{"formula": "an O vacancy with added N near the interface of amorphous HfO2 on amorphous In3GaZn2O8", "case": "2.9 Å into the amorphous In3GaZn2O8 from interface 1", "xc": "r²SCAN", "remark": "one site in one model; shallow levels aren't counted; includes a wider rearrangement of the stack; its depth differs with its charge", "preferred charge state for a Fermi level at the valence band top of amorphous In₃GaZn₂O₈ [e]": 4, "equilibrium charge state at E_F = E_C in a-In₃GaZn₂O₈ [e]": -1}
{"formula": "2H-aluminium nitride", "case": "aluminum-site silicon, net spin 1 μB at charge 0 and 0 μB at charge -1", "xc": "DD-r²SCAN", "remark": "one charge is never the lowest (negative U); a lower electronic state was found; such barriers missed their lab check, and real ones can be far lower", "classical electron-capture energy barrier from the crossing of the configuration-coordinate curves, initial charge 0 [eV]": 0.19, "Marcus barrier for conduction-band electron capture by the 0 charge state [eV]": 0.16}